Calculated properties

Q: What does HSE06 on r²SCAN+rVV10 geometries give for m-phase Hf0.5Zr0.5O2 with P21/c symmetry (in-plane cell vectors of the polar phase's (101) plane scaled by -3% biaxial strain, own orientation of lowest energy, one special quasi-random Hf16Zr16O64 cell) (remark: not checked against measurements; the monoclinic phase is strongly distorted)?
A: The highest occupied level relative to that of the polar Pca2_1 film, aligned at the anions is -0.06 eV and the CBM position referenced to the CBM of the polar Pca21 film, using anion alignment is 0.07 eV.

Q: What does HSE06 on r²SCAN+rVV10 geometries give for monoclinic P21/c Hf0.5Zr0.5O2 with 3.12% cation-site Ba doping and 1.56% of O sites vacant for charge compensation (in-plane cell vectors of the polar phase's (001) plane scaled by +3% biaxial strain, own orientation of lowest energy, one special quasi-random Zr16Hf15BaO63 cell) (remark: not checked against measurements)?
A: The highest occupied level relative to that of the polar Pca2_1 film, aligned at the anions is -0.02 eV and the CBM position referenced to the CBM of the polar Pca21 film, using anion alignment is 0.21 eV.

Q: What does HSE06 on r²SCAN+rVV10 geometries give for polar orthorhombic (Pca21) HfO2 with Gd on 6.25% of the cation sites and compensating vacancies on 1.56% of the O sites (clamped to the polar phase's (111) plane at +1% biaxial strain, in its own lowest orientation, one quasi-random Hf30Gd2O63 cell) (remark: not checked against measurements; 4f levels left out)?
A: The highest occupied level relative to that of the polar Pca2_1 film, aligned at the anions is 0.00 eV and the CBM position referenced to the CBM of the polar Pca21 film, using anion alignment is 0.00 eV.

Task: estimate the HSE06 on r²SCAN+rVV10 geometries result for La:HfO2 in the antipolar Pbca phase, 6.25 cation% La, with compensating V_O on 1.56% of O sites (in-plane cell vectors of the polar phase's (001) plane scaled by -3% biaxial strain, own orientation of lowest energy, one special quasi-random Hf30La2O63 cell) (remark: not checked against measurements).
Answer: highest occupied level relative to that of the polar Pca2_1 film, aligned at the anions -0.11 eV and CBM position referenced to the CBM of the polar Pca21 film, using anion alignment -0.18 eV

Q: What does HSE06 on r²SCAN+rVV10 geometries give for monoclinic P21/c HfO2 with 6.25% cation-site Sr doping and 3.12% of O sites vacant for charge compensation (in-plane cell vectors of the polar phase's (001) plane scaled by -2% biaxial strain, own orientation of lowest energy, one special quasi-random Hf30Sr2O62 cell) (remark: not checked against measurements)?
A: The highest occupied level relative to that of the polar Pca2_1 film, aligned at the anions is 0.03 eV and the CBM position referenced to the CBM of the polar Pca21 film, using anion alignment is -0.04 eV.

Task: estimate the HSE06 on r²SCAN+rVV10 geometries result for HfO2 in the tetragonal P42/nmc structure with Ba replacing 6.25% of the cations, charge-balanced by vacancies on 3.12% of the O sites (in-plane cell vectors of the polar phase's (001) plane scaled by +2% biaxial strain, own orientation of lowest energy, one special quasi-random Hf30Ba2O62 cell) (remark: not checked against measurements; the tetragonal cell is distorted, and is tetragonal only on average).
Answer: highest occupied level relative to that of the polar Pca2_1 film, aligned at the anions -0.09 eV and CBM position referenced to the CBM of the polar Pca21 film, using anion alignment 0.41 eV

Task: estimate the HSE06 on r²SCAN+rVV10 geometries result for the polar Pca2₁ phase of Hf0.5Zr0.5O2 with 6.25 cat.% Er and compensating vacancies on 1.56% of O sites (in-plane cell vectors of the polar phase's (111) plane scaled by -2% biaxial strain, own orientation of lowest energy, one special quasi-random Hf15Zr15Er2O63 cell) (remark: not checked against measurements; 4f levels left out).
Answer: highest occupied level relative to that of the polar Pca2_1 film, aligned at the anions 0.00 eV and CBM position referenced to the CBM of the polar Pca21 film, using anion alignment 0.00 eV

Task: estimate the HSE06 on r²SCAN+rVV10 geometries result for polar orthorhombic (Pca21) ZrO2 with uncompensated vacancies on 3.12% of the O sites (clamped to the polar phase's (001) plane at 0% biaxial strain, in its own lowest orientation, Zr32O62 cell) (remark: not checked against measurements).
Answer: highest occupied level relative to that of the polar Pca2_1 film, aligned at the anions 0.00 eV and CBM position referenced to the CBM of the polar Pca21 film, using anion alignment 0.00 eV

Q: What does HSE06 on r²SCAN+rVV10 geometries give for tetragonal-phase ZrO2 (P42/nmc) with substitutional nitrogen on 3.12% of the anion sublattice and 1.56% of oxygen sites left empty as compensating vacancies (coherent with the polar phase's (111) plane at 0% biaxial strain, in its own energetically preferred orientation, Zr32O61N2 simulation cell) (remark: not checked against measurements)?
A: The highest occupied level relative to that of the polar Pca2_1 film, aligned at the anions is 0.20 eV and the CBM position referenced to the CBM of the polar Pca21 film, using anion alignment is 0.54 eV.

Q: What does HSE06 on r²SCAN+rVV10 geometries give for Hf0.5Zr0.5O2 with the monoclinic P21/c structure and 6.25% cationic substitution by Sn (in-plane cell vectors of the polar phase's (001) plane scaled by -2% biaxial strain, own orientation of lowest energy, one special quasi-random Hf15Zr15Sn2O64 cell) (remark: not checked against measurements)?
A: The highest occupied level relative to that of the polar Pca2_1 film, aligned at the anions is -0.08 eV and the CBM position referenced to the CBM of the polar Pca21 film, using anion alignment is -0.23 eV.

Q: What does HSE06 on r²SCAN+rVV10 geometries give for ZrO2 with the monoclinic P21/c structure and 6.25% cationic substitution by Sn (in-plane cell vectors of the polar phase's (001) plane scaled by +2% biaxial strain, own orientation of lowest energy, one special quasi-random Zr30Sn2O64 cell) (remark: not checked against measurements)?
A: The highest occupied level relative to that of the polar Pca2_1 film, aligned at the anions is 0.05 eV and the CBM position referenced to the CBM of the polar Pca21 film, using anion alignment is -0.18 eV.

Q: What does HSE06 on r²SCAN+rVV10 geometries give for Y- and Nb-codoped o-HfO2 (Pca2₁), Y at 6.25% and Nb at 6.25% of the cation sublattice (in-plane cell vectors of the polar phase's (001) plane scaled by +2% biaxial strain, own orientation of lowest energy, one special quasi-random Hf28Y2Nb2O64 cell) (remark: not checked against measurements)?
A: The highest occupied level relative to that of the polar Pca2_1 film, aligned at the anions is -0.02 eV and the CBM position referenced to the CBM of the polar Pca21 film, using anion alignment is 0.00 eV.